Q: What does r²SCAN give for a neutral S vacancy in LaPd3S4 in Pm-3n?
A: The net moment change per monovacancy (ΔM_vac) is 0.00 Bohr magnetons.

Q: What does r2SCAN with the RPA's correction give for a neutral O vacancy in NiSbO4 in I41md?
A: The formation energy of a neutral vacancy of the highest-electronegativity element, including the random phase approximation correction is 1.90 eV.

Q: What does r2SCAN, with HSE06's ε∞ give for orthorhombic Bi3FeO6 in Cmc2_1?
A: The ω_max(Γ) with LO–TO splitting is 673 1/cm.

Task: estimate the LDA result for orthorhombic Ge2Mg5Sr in Immm.
Answer: shear elastic modulus 35 GPa and Young's modulus 83 GPa

Task: estimate the r²SCAN result for AlB2-type chromium diboride.
Answer: crystallographic density Dx 5.21 g/cc, energy above the lowest-energy combination of other phases -12 meV atom⁻¹, cohesive energy 5.64 eV per atom and total DOS at the Fermi energy 0.37 per eV per atom
Experimentally, it has a density of 5.2 g/cm³ (ceramic, bulk density).

Q: What does r²SCAN give for orthorhombic CSiThW2 in Cmcm?
A: The shear elastic modulus is 89 GPa and the Young's modulus is 234 GPa.

Task: estimate the r²SCAN result for monoclinic GeNi2Sc2 in C2/c.
Answer: mean atomic volume 15.6 Å3/atom

Q: What does derived from a search for surface states (r2SCAN) give for tetragonal cadmium silicon phosphide in I-42d (remark: may differ on a face or cut of like energy)?
A: The bulk bandgap retention at the surface with a semilocal functional is 78 %.

Q: What does HSEsol give for Cu12Nb4Te15Se in R3m?
A: The mean atomic volume is 25.6 Å3/atom.

Task: estimate the r²SCAN result for the (112) surface of Pt5SnSi in P4/mmm.
Answer: E_surf 1.60 J m-2

Task: estimate the HSE06 with spin-orbit coupling result for orthorhombic Bi4MgNi2 in Cmcm.
Answer: HSE06 band gap reduction due to spin-orbit coupling 0.00 eV

Task: estimate the r²SCAN result for a (112)-oriented tetragonal Au2Y surface in I4/mmm.
Answer: work function φ 3.26 eV